Formula, Symmetry, Method, Energy of mixing from CdS and CdSe in the P63mc structure [meV/atom]
orthorhombic Cd3Se2S, No. 36, Stillinger-Weber (force field), 2.348
trigonal Cd6Se5S, No. 157, PET-OMat-S+D3(BJ) (machine-learned potential), 1.361